At the revTPSS level, D022 NbAl3 (space group I4/mmm) shows a density of states within about 0.2 eV of the Fermi energy of 0.162 states/eV per atom and a mean Fermi speed of 2.914 10⁵ m/s.
According to DFT-PBEsol, Ta2MoN3 (space group No. 155) has a lowest ω_opt(Γ) (< 0 if imaginary) of 201.8 cm-1.